Calculated properties

compound  case  method  remark  result
amorphous SiO2 with 4.1 OH groups per square nanometer  reaction O-H* + SiH3(NiPr2) → O-SiH3* + HNiPr2 (first ligand exchange), slab model with a 1.45 nm² lateral cell  RPBE//r2SCAN+rVV10  r2SCAN+rVV10 missed its lab check on barriers; one patch of a glass that a learned potential made; the reference surface relaxed to a lower form  activation energy from the adsorbed state 0.25 eV; E_TS − E(separated reactants) 0.58 eV; activation energy of the reverse reaction starting from the adsorbed products 0.36 eV; E_a,overall incl. desorption (largest energy increase from any state to a later one) 0.58 eV
otherwise clean Si(001)-2×1, with one Sb atom as the first atom's partner in its dimer  reaction Cl* + H* → HCl(g) (recombinative desorption) at neighbouring atoms of two dimers in one row (Si-Cl and Si-H), 2.36 nm² cell  RPBE//r2SCAN+rVV10  r2SCAN+rVV10 missed its lab check on barriers; the saddle may be that of another motion  forward activation energy 2.37 eV; backward barrier from an intermediate 0.03 eV; E_a,overall incl. desorption (largest energy increase from any state to a later one) 2.39 eV
otherwise clean Si(001)-2×1 with one C atom substituted at the nearest equivalent top-layer site that is not bonded to the site  reaction SiH2Cl* → SiH2* + Cl* (decomposition of an adsorbed fragment; the group's Cl moves to a surface Si atom that is three or more bonds from its site, and its Si atom bonds to a surface Si atom that is two bonds from its site) at the two atoms of one dimer (Si-SiH2Cl and Si-Cl), slab model with a 2.36 nm² lateral cell  RPBE//r2SCAN+rVV10  r2SCAN+rVV10 missed its lab check on barriers; a state with two lone dangling bonds may have a lower, spin-polarized form  forward activation energy 0.90 eV; reverse activation energy 1.07 eV
amorphous Al2O3 surface bearing 7.2 OH groups per nm²  reaction C3H7Cl2OSi* + H* → C3H8Cl2OSi at a full inhibitor layer of trichloro(propyl)silane (bound by Si(nPr)Cl3 + H* → SiC3H7Cl2* + HCl; 2.7 per nm²), 1.11 nm² of surface per supercell  ωB97M-V//r2SCAN+rVV10  r2SCAN+rVV10 missed its lab check on layers' densities and losses; one patch of a glass that a learned potential made; the slab has a lower form  barrier height 0.80 eV; reaction energy to the adsorbed products 0.75 eV; reaction energy after desorption of the gaseous product 1.86 eV; by-product desorption energy 1.12 eV
hydroxylated monoclinic HfO2(-111) with 2.3 terminal and 2.3 bridging OH/nm²  reaction O-H* + Hf(MeCp)2Me(OMe) → O-Hf(MeCp)Me(OMe)* + MeCpH (first ligand exchange), slab model with a 1.31 nm² lateral cell  r2SCAN+rVV10  this method missed its lab check on barriers; a higher saddle may lie on the way; crowded by its periodic images  activation energy from the adsorbed state 1.24 eV; E_TS − E(separated reactants) -0.35 eV; activation energy of the reverse reaction starting from the adsorbed products 1.91 eV; E_a,overall incl. desorption (largest energy increase from any state to a later one) 1.24 eV
bare W(110)  reaction Hf(NEtMe)4 → Hf(NEtMe)3* + NEtMe* (Hf(NEtMe)4 = tetrakis(ethylmethylamido)hafnium) at a full inhibitor layer of butanethiol (bound by BuSH → C4H9* + S* + ½ H2; 2.7 per nm²), 1.48 nm² cell  rev-vdW-DF2//r2SCAN+rVV10  not checked against measurements; its electronic state is in doubt; the inhibitors move aside, over an unknown barrier  activation barrier from the adsorbed state 2.36 eV
Si(100)-(2×1), with one H on each dimer atom  reaction Si-H* + Ru(PhEt)(Et-chd) → Si-Ru(Et-chd)(PhEt·H)* (Ru(PhEt)(Et-chd) = (1-ethyl-1,4-cyclohexadiene)(ethylbenzene)ruthenium), 1.18 nm² cell  optB88-vdW//r2SCAN+rVV10  r2SCAN+rVV10 missed its lab check on barriers; a higher saddle may lie on the way; a lower path may exist; crowded by its periodic images  activation barrier from the adsorbed state 1.15 eV; energy of the transition state with respect to the separated reactants 0.28 eV
clean TiN(100) surface  reaction nPrCOOH → C4H7O2* + H* (by O-H scission, with the H going to the surface's N; nPrCOOH = butanoic acid), 1.16 nm² of surface per supercell  RPBE//r2SCAN+rVV10  r2SCAN+rVV10 missed its lab check on barriers; the saddle may be that of another motion  activation barrier from the adsorbed state -0.04 eV; energy of the transition state with respect to the separated reactants -0.13 eV; highest energy barrier from a minimum lying on the path itself 0.13 eV
otherwise hydrogen-terminated Si(001) 2x1 surface  reaction B2H6(g) → BH3* + BH3(g) (dissociative adsorption; one BH3 stays on the Ga atom) at the two atoms of one dimer (bare Si and bare Ga), slab model with a 2.36 nm² lateral cell  rev-vdW-DF2//r2SCAN+rVV10  r2SCAN+rVV10 missed its lab check on barriers; the products lie above the transition state; the saddle covers only part of the step  activation energy from the adsorbed state 0.36 eV; E_TS − E(separated reactants) 0.02 eV; E_a,overall incl. desorption (largest energy increase from any state to a later one) 0.75 eV
amorphous InGaZnO4 with 6.9 OH per nm²  reaction O-H* + SiCl4 → O-SiCl3* + HCl (first ligand exchange), 1.16 nm² cell  RPBE//r2SCAN+rVV10  r2SCAN+rVV10 missed its lab check on barriers; a higher saddle may lie on the way; one patch of a glass that a learned potential made  activation energy from the adsorbed state -0.55 eV; barrier height measured from the separated reactants 0.49 eV; E_a,rev (from adsorbed products) 0.59 eV; overall ΔE‡ including the desorption step (greatest rise from any state to any that follows it) 1.04 eV
amorphous WO3 with 4.1 OH per nm² (a model of tungsten's native oxide)  reaction C2H3O2* + H* → AcOH at a full inhibitor layer of acetic acid (bound by AcOH + OH* → C2H3O2* + H2O; 3.4 per nm²), 1.46 nm² cell  ωB97M-V//r2SCAN+rVV10  r2SCAN+rVV10 missed its lab check on layers' densities and losses; a higher saddle may lie on the way; one patch of a glass that a learned potential made  barrier height 0.83 eV
Mo(110) at a terrace loading of 8.0 F/nm²  etch step *MoOF2 + *F → MoOF3(g) (the Mo is an adatom, and takes F from the terrace), periodic surface cell, 1.12 nm² in area  RPBE//r2SCAN+rVV10  not checked against measurements; a structure isn't fully relaxed  barrier height measured from the initial state of the reaction path 0.54 eV; E_a,rev (from the adsorbed products) 0.17 eV
clean (10-10) surface of AlN  reaction In (adatom) + Al (top layer) → In (top layer) + Al (adatom) (an adatom's exchange into the top layer), slab model with a 1.23 nm² lateral cell  r2SCAN+rVV10  not checked against measurements  forward activation energy 2.93 eV; reverse activation energy 0.72 eV
bare Cu(111)  reaction benzaldehyde → C7H5O* + H* (by C-H scission), 0.88 nm² cell  RPBE//r2SCAN+rVV10  r2SCAN+rVV10 missed its lab check on barriers  activation barrier from the adsorbed state 0.36 eV; energy of the transition state with respect to the separated reactants 1.88 eV
clean (111) surface of Rh  reaction WCl5 → WCl4* + Cl* (dissociative adsorption), slab model with a 0.99 nm² lateral cell  RPBE//r2SCAN+rVV10  r2SCAN+rVV10 missed its lab check on barriers; its electronic state is in doubt; r2SCAN+rVV10's magnetism here may be an artefact  activation energy from the adsorbed state 0.06 eV; E_TS − E(separated reactants) -1.56 eV; reverse activation energy 0.32 eV
Ta(110) with 3.3 Cl per nm² on its terrace  etch step *TaCl + *Cl → TaCl2(g) (the Ta is an adatom, and takes Cl from the terrace), 1.23 nm² cell  rev-vdW-DF2//r2SCAN+rVV10  not checked against measurements  barrier height 0.34 eV; E_a,rev (from the adsorbed products) 0.49 eV